Calculated properties

## K2HgTiS4 [I-4]
r2SCAN+rVV10 results
m_e* (∥ ab): 0.85 mₑ
electron mass parallel to the c-axis: 0.61 mₑ

## CuVS2 [P63/mmc]
r2SCAN + spin-orbit coupling results
m_L(V) with spins along the c direction: -0.007 μB
μ_orb of V (spins ∥ a): -0.011 μB

## FeCo3 [I4/mmm]
DFT (r2SCAN) results
E_f: 0.0 eV atom⁻¹

## La2PdPt2 [Immm]
DFT (r2SCAN) results
average interband dielectric loss factor ε″ over the 800–2500 nm band: 23